Simulation summary

| formula | symmetry | system | method | result |
|---|---|---|---|---|
| beta-Si3N4 | P63/m | Bi on Si's site, charge -1 | r2SCAN | avg. Bader charge (3 N sites, 1.8 Å from defect center) -2.06 e; N Bader charge (one atom, 2.7 Å from the defect center) -2.20 e; N Bader charge (one atom, 2.9 Å from the defect center) -2.29 e; avg. Bader charge (4 Si sites, 2.9 Å from defect center) 3.08 e; avg. Bader charge (2 Si sites, 3.0 Å from defect center) 3.08 e; avg. Bader charge (2 N sites, 3.5 Å from defect center) -2.31 e |
| α-cristobalite SiO2(101) with 4.9 single silanols per nm² | - | N atom (in a molecule with no bond to the surface; bonded to 2 C and Hf; accepting an H bond from O; one of 3 alike) of intact adsorbed HfCp(NMe2)3, coverage 0.61 per nm² | r2SCAN on r2SCAN+rVV10 geometries | net Bader charge of the nitrogen atom in the ground state -1.29 e; atoms-in-molecules (AIM) charge on N with the core vacancy present and its charge counted -1.19 e; Bader electrons gained by the adsorbate upon core-hole creation (overestimates the charge transfer) 0.11; CLS_max − CLS_min for N 1s over like atoms (initial state) 0.25 eV |